Computed values

a bilayer of α-In2Se3-type Ga2S3 (fourfold side up) on α-In2Se3-type Ga2S3 (fourfold side down) in AbBcA BcAaB stacking, sites lettered from the bottom, anions in capitals by optB86b-vdW (remark: not checked against measurements; sensitive to the choice of valence shells) -> interlayer spacing d (between the facing atomic planes) 3.035 Å